Calculated properties

formula & space group & theory & remark & energy of mixing from CsLaTe2 and CsLaS2 in the R3m structure [meV/atom] \\
\hline
Cs3La3Te5S & Cm & hybrid DFT (HSE06) & doubtful: it includes the strain energy of another functional's geometry & 9.109 \\